{"compound": "gaseous Al(C2H5)2F", "system": "10 Pa diluted in 100 Pa N2", "method": "unimolecular rate theory on ωB97M(2)//PBE0-D3(BJ)", "remark": "the same calculation in ωB97M-V missed its lab check on main-group rates", "log10 of the total unimolecular decomposition rate constant in s⁻¹ at 100 °C, one-step channels": -8.8, "log10 of the total unimolecular decomposition rate constant in s⁻¹ at 200 °C, one-step channels": -4.3, "log10 of the total unimolecular decomposition rate constant in s⁻¹ at 300 °C, one-step channels": -1.3, "log10 of the total unimolecular decomposition rate constant in s⁻¹ at 400 °C, one-step channels": 0.9, "temperature giving a total first-order rate constant of 0.01 s⁻¹ for one-step unimolecular decomposition [°C]": 270}
{"compound": "gaseous SiH3OH", "system": "10 Pa diluted in 100 Pa N2", "method": "unimolecular rate theory on ωB97M-V//PBE0-D3(BJ)", "remark": "this method missed its lab check on main-group rates", "log10 of the total unimolecular decomposition rate constant in s⁻¹ at 100 °C, one-step channels": -24.4, "log10 of the total unimolecular decomposition rate constant in s⁻¹ at 200 °C, one-step channels": -16.4, "log10 of the total unimolecular decomposition rate constant in s⁻¹ at 300 °C, one-step channels": -11.2, "log10 of the total unimolecular decomposition rate constant in s⁻¹ at 400 °C, one-step channels": -7.5, "temperature giving a total first-order rate constant of 0.01 s⁻¹ for one-step unimolecular decomposition [°C]": 650}
{"compound": "gaseous CH2CHOH", "system": "10 Pa diluted in 100 Pa N2", "method": "unimolecular rate theory on PBE0-D3(BJ)", "remark": "the same calculation in ωB97M-V missed its lab check on main-group rates; faster routes may be missing", "log10 of the total unimolecular decomposition rate constant in s⁻¹ at 100 °C, one-step channels": -31.4, "log10 of the total unimolecular decomposition rate constant in s⁻¹ at 200 °C, one-step channels": -21.5, "log10 of the total unimolecular decomposition rate constant in s⁻¹ at 300 °C, one-step channels": -15.1, "log10 of the total unimolecular decomposition rate constant in s⁻¹ at 400 °C, one-step channels": -10.7, "temperature giving a total first-order rate constant of 0.01 s⁻¹ for one-step unimolecular decomposition [°C]": 775}
{"compound": "gaseous Al(CH3CH(CH2)CH3)2F", "system": "10 Pa in 100 Pa of N2", "method": "unimolecular rate theory on CCSD(T)//PBE0-D3(BJ)", "remark": "the same calculation in ωB97M-V missed its lab check on main-group rates", "log10 of the total unimolecular decomposition rate constant in s⁻¹ at 100 °C, one-step channels": -4.8, "log10 of the total unimolecular decomposition rate constant in s⁻¹ at 200 °C, one-step channels": -1.0, "log10 of the total unimolecular decomposition rate constant in s⁻¹ at 300 °C, one-step channels": 1.4, "log10 of the total unimolecular decomposition rate constant in s⁻¹ at 400 °C, one-step channels": 3.2, "temperature giving a total first-order rate constant of 0.01 s⁻¹ for one-step unimolecular decomposition [°C]": 170}
{"compound": "gaseous Al(C2H5)Br2", "system": "10 Pa diluted in 100 Pa N2", "method": "unimolecular rate theory on PBE0-D3(BJ)", "remark": "the same calculation in ωB97M-V missed its lab check on main-group rates", "log10 of the total unimolecular decomposition rate constant in s⁻¹ at 100 °C, one-step channels": -8.4, "log10 of the total unimolecular decomposition rate constant in s⁻¹ at 200 °C, one-step channels": -4.0, "log10 of the total unimolecular decomposition rate constant in s⁻¹ at 300 °C, one-step channels": -1.0, "log10 of the total unimolecular decomposition rate constant in s⁻¹ at 400 °C, one-step channels": 1.0, "temperature giving a total first-order rate constant of 0.01 s⁻¹ for one-step unimolecular decomposition [°C]": 265}
{"compound": "gaseous BHCl2", "system": "10 Pa diluted in 100 Pa N2", "method": "unimolecular rate theory on ωB97M-V//PBE0-D3(BJ)", "remark": "this method missed its lab check on main-group rates", "log10 of the total unimolecular decomposition rate constant in s⁻¹ at 100 °C, one-step channels": -38.4, "log10 of the total unimolecular decomposition rate constant in s⁻¹ at 200 °C, one-step channels": -27.8, "log10 of the total unimolecular decomposition rate constant in s⁻¹ at 300 °C, one-step channels": -20.9, "log10 of the total unimolecular decomposition rate constant in s⁻¹ at 400 °C, one-step channels": -16.1}
{"compound": "gaseous SiH(CH3)3", "system": "10 Pa diluted in 100 Pa N2", "method": "unimolecular rate theory on ωB97M(2)//PBE0-D3(BJ)", "remark": "the same calculation in ωB97M-V missed its lab check on main-group rates", "log10 of the total unimolecular decomposition rate constant in s⁻¹ at 100 °C, one-step channels": -31.6, "log10 of the total unimolecular decomposition rate constant in s⁻¹ at 200 °C, one-step channels": -22.0, "log10 of the total unimolecular decomposition rate constant in s⁻¹ at 300 °C, one-step channels": -15.7, "log10 of the total unimolecular decomposition rate constant in s⁻¹ at 400 °C, one-step channels": -11.0, "temperature giving a total first-order rate constant of 0.01 s⁻¹ for one-step unimolecular decomposition [°C]": 700}
{"compound": "gaseous Zr(CH3O)(MeCp)2(CH3)", "system": "10 Pa diluted in 100 Pa N2", "method": "unimolecular rate theory on ωB97M-V//PBE0-D3(BJ)", "remark": "this method missed its lab check on main-group rates", "log10 of the total unimolecular decomposition rate constant in s⁻¹ at 100 °C, one-step channels": -8.8, "log10 of the total unimolecular decomposition rate constant in s⁻¹ at 200 °C, one-step channels": -4.4, "log10 of the total unimolecular decomposition rate constant in s⁻¹ at 300 °C, one-step channels": -1.5, "log10 of the total unimolecular decomposition rate constant in s⁻¹ at 400 °C, one-step channels": 0.6, "temperature giving a total first-order rate constant of 0.01 s⁻¹ for one-step unimolecular decomposition [°C]": 280}
{"compound": "gaseous Al(C2H5)2(CH3O)", "system": "10 Pa diluted in 100 Pa N2", "method": "unimolecular rate theory on PBE0-D3(BJ)", "remark": "the same calculation in ωB97M-V missed its lab check on main-group rates", "log10 of the total unimolecular decomposition rate constant in s⁻¹ at 100 °C, one-step channels": -7.9, "log10 of the total unimolecular decomposition rate constant in s⁻¹ at 200 °C, one-step channels": -3.6, "log10 of the total unimolecular decomposition rate constant in s⁻¹ at 300 °C, one-step channels": -0.7, "log10 of the total unimolecular decomposition rate constant in s⁻¹ at 400 °C, one-step channels": 1.3, "temperature giving a total first-order rate constant of 0.01 s⁻¹ for one-step unimolecular decomposition [°C]": 250}
{"compound": "gaseous Al(CH3CH(CH2)CH3)2Cp", "system": "10 Pa diluted in 100 Pa N2", "method": "unimolecular rate theory on r2SCAN-D4//PBE0-D3(BJ)", "remark": "the same calculation in ωB97M-V missed its lab check on main-group rates", "log10 of the total unimolecular decomposition rate constant in s⁻¹ at 100 °C, one-step channels": -3.5, "log10 of the total unimolecular decomposition rate constant in s⁻¹ at 200 °C, one-step channels": 0.1, "log10 of the total unimolecular decomposition rate constant in s⁻¹ at 300 °C, one-step channels": 2.4, "log10 of the total unimolecular decomposition rate constant in s⁻¹ at 400 °C, one-step channels": 4.1, "temperature giving a total first-order rate constant of 0.01 s⁻¹ for one-step unimolecular decomposition [°C]": 135}
{"compound": "gaseous Ti(N(CH3)2)2Cl2", "system": "10 Pa diluted in 100 Pa N2", "method": "unimolecular rate theory on ωB97M(2)//PBE0-D3(BJ)", "remark": "the same calculation in ωB97M-V missed its lab check on main-group rates", "log10 of the total unimolecular decomposition rate constant in s⁻¹ at 100 °C, one-step channels": -11.9, "log10 of the total unimolecular decomposition rate constant in s⁻¹ at 200 °C, one-step channels": -5.4, "log10 of the total unimolecular decomposition rate constant in s⁻¹ at 300 °C, one-step channels": -2.3, "log10 of the total unimolecular decomposition rate constant in s⁻¹ at 400 °C, one-step channels": 0.0, "temperature giving a total first-order rate constant of 0.01 s⁻¹ for one-step unimolecular decomposition [°C]": 310}
{"compound": "gaseous Al(acac)(CH3)2", "system": "10 Pa in 100 Pa of N2, acac: acetylacetonate", "method": "unimolecular rate theory on CCSD(T)//PBE0-D3(BJ)", "remark": "the same calculation in ωB97M-V missed its lab check on main-group rates", "log10 of the total unimolecular decomposition rate constant in s⁻¹ at 100 °C, one-step channels": -19.3, "log10 of the total unimolecular decomposition rate constant in s⁻¹ at 200 °C, one-step channels": -12.6, "log10 of the total unimolecular decomposition rate constant in s⁻¹ at 300 °C, one-step channels": -8.1, "log10 of the total unimolecular decomposition rate constant in s⁻¹ at 400 °C, one-step channels": -5.0, "temperature giving a total first-order rate constant of 0.01 s⁻¹ for one-step unimolecular decomposition [°C]": 525}
{"compound": "gaseous Zn(C2H5)Cl", "system": "10 Pa diluted in 100 Pa N2", "method": "unimolecular rate theory on ωB97M(2)//PBE0-D3(BJ)", "remark": "the same calculation in ωB97M-V missed its lab check on main-group rates", "log10 of the total unimolecular decomposition rate constant in s⁻¹ at 100 °C, one-step channels": -18.3, "log10 of the total unimolecular decomposition rate constant in s⁻¹ at 200 °C, one-step channels": -11.7, "log10 of the total unimolecular decomposition rate constant in s⁻¹ at 300 °C, one-step channels": -7.3, "log10 of the total unimolecular decomposition rate constant in s⁻¹ at 400 °C, one-step channels": -4.2, "temperature giving a total first-order rate constant of 0.01 s⁻¹ for one-step unimolecular decomposition [°C]": 495}
{"compound": "gaseous Al(N(CH3)2)2(acac)", "system": "10 Pa in 100 Pa of N2, acac: acetylacetonate", "method": "unimolecular rate theory on PBE0-D3(BJ)", "remark": "the same calculation in ωB97M-V missed its lab check on main-group rates", "log10 of the total unimolecular decomposition rate constant in s⁻¹ at 100 °C, one-step channels": -7.2, "log10 of the total unimolecular decomposition rate constant in s⁻¹ at 200 °C, one-step channels": -1.7, "log10 of the total unimolecular decomposition rate constant in s⁻¹ at 300 °C, one-step channels": 1.4, "log10 of the total unimolecular decomposition rate constant in s⁻¹ at 400 °C, one-step channels": 3.1, "temperature giving a total first-order rate constant of 0.01 s⁻¹ for one-step unimolecular decomposition [°C]": 195}
{"compound": "gaseous Al(C2H5)2(CH3)", "system": "10 Pa diluted in 100 Pa N2", "method": "unimolecular rate theory on CCSD(T)//PBE0-D3(BJ)", "remark": "the same calculation in ωB97M-V missed its lab check on main-group rates", "log10 of the total unimolecular decomposition rate constant in s⁻¹ at 100 °C, one-step channels": -6.2, "log10 of the total unimolecular decomposition rate constant in s⁻¹ at 200 °C, one-step channels": -2.2, "log10 of the total unimolecular decomposition rate constant in s⁻¹ at 300 °C, one-step channels": 0.4, "log10 of the total unimolecular decomposition rate constant in s⁻¹ at 400 °C, one-step channels": 2.3, "temperature giving a total first-order rate constant of 0.01 s⁻¹ for one-step unimolecular decomposition [°C]": 205}
{"compound": "gaseous Al(C2H5)2Cp", "system": "10 Pa diluted in 100 Pa N2", "method": "unimolecular rate theory on r2SCAN-D4//PBE0-D3(BJ)", "remark": "the same calculation in ωB97M-V missed its lab check on main-group rates", "log10 of the total unimolecular decomposition rate constant in s⁻¹ at 100 °C, one-step channels": -7.6, "log10 of the total unimolecular decomposition rate constant in s⁻¹ at 200 °C, one-step channels": -3.2, "log10 of the total unimolecular decomposition rate constant in s⁻¹ at 300 °C, one-step channels": -0.4, "log10 of the total unimolecular decomposition rate constant in s⁻¹ at 400 °C, one-step channels": 1.6, "temperature giving a total first-order rate constant of 0.01 s⁻¹ for one-step unimolecular decomposition [°C]": 240}